DFT results

Q: What does rev-vdW-DF2//r²SCAN+rVV10 give for the reaction C6H5S* + H2 → PhSH + H* at a full inhibitor layer of benzenethiol (bound by PhSH → C6H5S* + ½ H2; 2.0 per nm²) on bare W(110) surface (1.48 nm² periodic slab model) (remark: r2SCAN+rVV10 missed its lab check on layers' densities and losses)?
A: The reaction energy to the adsorbed products, relative to the separated reactants is 1.14 eV, the reaction energy between isolated reactants and isolated products is 3.61 eV and the product desorption energy is 2.47 eV.

Q: What does r²SCAN+rVV10 give for a full inhibitor layer of octylphosphonic acid (bound by OctPO3H2 → PC8H18O3* + ½ H2) on bare TiN(100) (1.78 nm² cell, 5.0 molecules per nm²) (remark: its electronic state is in doubt; the layer may not be full)?
A: The Φ is 3.12 eV.

Q: What does ωB97M-V//r²SCAN+rVV10 give for the reaction [C6H5O3P]H* + HfCl4 → [C6H5O3P]HfCl3* + HCl at a full inhibitor layer of phenylphosphonic acid (bound by PhPO3H2 + OH* → PC6H6O3* + H2O; 3.4 per nm²), less one molecule per cell, on non-crystalline SiO2 with 4.1 surface OH groups per square nanometer (1.45 nm² periodic slab model) (remark: not checked against measurements; one patch of a glass that a learned potential made; the slab has a lower form)?
A: The reaction energy between isolated reactants and isolated products is -1.42 eV.

Task: estimate the transition-state theory on ωB97M-V//r²SCAN+rVV10 result for H2O adsorbed on a full inhibitor layer of CF3COOH (bound by CF3COOH + OH* → C2O2F3* + H2O; 4.2 per nm²) on non-crystalline HfO2 with 6.7 surface OH groups per square nanometer (1.19 nm² surface unit cell, gas-phase pressure of 10 Pa) (remark: r2SCAN+rVV10 missed its lab check on layers' densities and losses; one patch of a glass that a learned potential made).
Answer: log10 θeq of the intact molecule at 250 °C, neglecting reactions -0.6

Q: What does transition-state theory on r²SCAN+rVV10 give for the reaction Hf(NMe2)4 → Hf(NMe2)3* + NMe2* (Hf(NMe2)4 = tetrakis(dimethylamido)hafnium) on 0.25 ML O(hcp)/Ru(0001) in the (2×2) phase (1.01 nm² surface unit cell, gas-phase pressure of 10 Pa) (remark: this method missed its lab check on sticking probabilities; an approximate top, which may be no true saddle; crowded by its periodic images; the saddle may be that of another motion)?
A: The log k (base 10, k in s⁻¹) for the surface reaction from the adsorbed state at 250 °C is 10.5.

Task: estimate the transition-state theory on optB88-vdW//r²SCAN+rVV10 result for the reaction TiI4 → TiI3* + I* on bare Cu(111) surface (0.88 nm² surface unit cell, gas-phase pressure of 10 Pa) (remark: r2SCAN+rVV10 missed its lab check on sticking probabilities).
Answer: activation energy for reaction out of the adsorbed state from the Arrhenius equation at 250 °C 0.16 eV, log k (base 10, k in s⁻¹) for the surface reaction from the adsorbed state at 250 °C 10.9, lg(k_rev/s⁻¹), T = 250 °C 9.9 and log10 of the forward rate per site in s⁻¹ at 250 °C, ignoring the reverse reaction 4.0

Task: estimate the transition-state theory on r²SCAN+rVV10 result for the reaction C2H5O* → C2H4 + OH* at a full inhibitor layer of ethanol (bound by EtOH + OH* → C2H5O* + H2O; 5.7 per nm²) on wurtzite CoO(0001) with 5.7 bridging OH per nm² (a model of cobalt's native oxide) (1.40 nm² cell) (remark: this method missed its lab check on layers' densities and losses; the initial surface has a lower form; the loss may only thin the layer; the reference surface relaxed to a lower form; with estimated vibrations).
Answer: log10 of the site-normalized net reaction rate in s⁻¹ at 150 °C, with competing channels neglected -10.0, log10 of the site-normalized net reaction rate in s⁻¹ at 250 °C, with competing channels neglected -5.5, log10 of the site-normalized net reaction rate in s⁻¹ at 350 °C, with competing channels neglected -2.4 and log10 of the site-normalized net reaction rate in s⁻¹ at 450 °C, with competing channels neglected -0.2

Task: estimate the transition-state theory on HSE06-D3(BJ)//r²SCAN+rVV10 result for the reaction N-H* + MoCl5 → N-MoCl4* + HCl at a full inhibitor layer of butyltrihydroxysilane (bound by Si(nBu)(OH)3 + NH2* → SiC4H11O3* + NH3; 3.4 per nm²) on amorphous Si3N4 with 4.3 NH2 and 4.3 NH per nm² (1.16 nm² cell, gas at 10 Pa) (remark: not checked against measurements; a higher saddle may lie on the way; from a constrained structure, not a true saddle; its edge-sharing tetrahedra may be unusually reactive; its electronic state is in doubt; one patch of a glass that a learned potential made; the slab has a lower form; with estimated vibrations).
Answer: log k (base 10, k in s⁻¹) for the surface reaction from the adsorbed state at 400 °C -9.8